Calculated properties

1. CuSr$_{2}$ (No. 140): r2SCAN meta-GGA lattice constant a 7.690 Å, lattice constant c 7.213 Å, density 3.718 g/cm³, mean distance to the nearest neighbour 3.336 Å, shortest distance between two atoms 3.336 Å
2. CaRuCoSi2 (I-4m2), neutral Co interstitial, 25-atom cell, from the pure elements: HSE06 hybrid DFT (remark: doubtful: it includes the strain energy of another functional's geometry) formation energy 2.20 eV
3. GaHfS (No. 129), neutral vacant sulfur site, 48-atom cell: r2SCAN meta-GGA mean outward shift of the defect site's first shell of neighbours 0.033 Å, largest shift of a host atom 0.064 Å
4. CdLu, (110) surface slab, about 13 Å thick, with Pd for the outermost Cd: HISS+SOC (remark: doubtful) work function 3.43 eV
5. RuSb (No. 62), (010)-oriented surface, 7.6 Å film: r2SCAN meta-GGA work function 4.59 eV
6. Al$_{4}$Ga$_{2}$AsSb$_{5}$ (No. 156), neutral vacant aluminum site (site 2 of 4), 36-atom cell: r2SCAN meta-GGA mean outward shift of the defect site's first shell of neighbours -0.254 Å, largest shift of a host atom 0.262 Å
7. Al$_{2}$Te$_{2}$ClI (No. 8), substitutional titanium on the aluminum site (next to 1 Cl), 1 in 12: r2SCAN+D3(BJ) lattice constant a 15.60 Å, lattice constant b 4.097 Å, lattice constant c 6.491 Å, mean distance from the doped site to its nearest neighbour 2.215 Å, change in volume per atom -0.528 %
8. ZrBi$_{2}$SrO$_{6}$ (No. 146): r2SCAN meta-GGA lattice constant a 6.029 Å, lattice constant c 15.09 Å, density 7.266 g/cm³, mean distance to the nearest neighbour 2.190 Å, mean distance from Bi to its 6 nearest neighbours 2.405 Å
9. PdPt$_{7}$Ge$_{2}$Si$_{6}$ (No. 6), neutral vacant platinum site (site 4 of 7), 32-atom cell, from the pure elements: DFT (PBEsol) formation energy 2.09 eV
10. AlIrFeTa (No. 119), substitutional zinc on the aluminum site, 1 in 8: DFT (PBEsol) lattice constant a 4.283 Å, lattice constant c 6.076 Å, mean distance from the doped site to its 8 nearest neighbours 2.650 Å, change in volume per atom -0.304 %
11. Zn$_{4}$Ag (No. 12), (110)-oriented surface, 10.5 Å film: HSE06 hybrid DFT work function 4.23 eV
12. ThRaN$_{2}$ (No. 194), neutral antisite thorium on the radium sublattice, 32-atom cell, from the pure elements: r2SCAN+D3(BJ)-ATM (remark: doubtful: it includes the strain energy of another functional's geometry) formation energy -1.28 eV
13. Ni$_{4}$RhTa (No. 216), neutral vacant tantalum site, 24-atom cell: r2SCAN meta-GGA mean outward shift of the defect site's first shell of neighbours 0.010 Å, largest shift of a host atom 0.028 Å
14. L21 AlCo$_{2}$Ta, substitutional strontium on the tantalum site, 1 in 8: DFT (PBEsol) density of states within about 0.4 eV of the Fermi level 0.589 states/eV per atom, spin polarisation near the Fermi level 10.90 %, net spin moment of the cell 11.99 μB, largest spin moment on one atom 0.876 μB
15. PdNb$_{2}$ (No. 69), (100)-oriented surface, 9.0 Å film: DFT (PBEsol) density of states within about 0.2 eV of the Fermi level 1.191 states/eV per atom
16. PdAu2Sn2Sb2 (C2/m), (110) surface, 11.8 Å film: PET-OMat-S (machine-learned potential) surface energy 0.55 J/m²
17. FeSnMgF$_{6}$ (No. 5), (100)-oriented surface, 10.5 Å film: HSE12s ionization energy 6.28 eV
18. Li2BaSrBi2 (P-3m1): HSE06 hybrid DFT volume 31.3 Å³ per atom
19. SnCd$_{7}$S$_{2}$Se$_{6}$ (No. 1), neutral antisite selenium on the sulfur sublattice (next to 6 Cd), 32-atom cell: vdW-DF2 theoretical gap between filled and empty levels 0.000 eV
20. Al$_{8}$CuAgW$_{2}$ (No. 149), substitutional zirconium on the tungsten site (next to 9 Al and 3 Cu), 1 in 6: DFT (PBEsol) density of states within about 0.4 eV of the Fermi level 0.520 states/eV per atom
21. TlNaFr$_{2}$Cl$_{6}$ (No. 225), neutral antisite thallium on the francium sublattice, 40-atom cell: DD-PBE0 theoretical gap between filled and empty levels 4.505 eV
22. berndtite (SnS$_{2}$) (No. 164), substitutional germanium on the tin site, 1 in 9: TPSSh theoretical widest gap near the Fermi level 2.039 eV, theoretical gap between filled and empty levels 2.039 eV; vs experiment: SnS2 (P-3m1): band gap = 2.1 eV (n-type)
23. Al$_{2}$In$_{3}$As$_{4}$Sb (No. 44), (010)-oriented surface, 4.3 Å film: HSE06 hybrid DFT ionization energy 5.15 eV
24. gamma′-AlNi$_{3}$ (No. 221), substitutional iron on the nickel site, 1 in 24: r2SCAN meta-GGA density of states within about 0.4 eV of the Fermi level 0.573 states/eV per atom, spin polarisation near the Fermi level -49.99 %, net spin moment of the cell 9.598 μB, largest spin moment on one atom 2.991 μB